We ran DFT (PBE) on trigonal Cd2BaSb2 in #164 and found that its mean atomic volume is 33.2 Å^3/atom.